## NiSi (space group Pnma), randomly placed Sb atoms on Si sites, 12.0 per 100 lattice sites, or 24% of the Si sites
GGA-PBEsol results
remark: a cell changed shape, which a film might not allow
typical distance from Sb to the nearest Sb: 3.18 Å
typical distance from Sb to the nearest Si: 2.93 Å
typical distance from Sb to the nearest Ni: 2.45 Å
typical distance from Si to the nearest Si: 2.75 Å
typical distance from Si to the nearest Ni: 2.28 Å
typical distance from Ni to the nearest Ni: 2.56 Å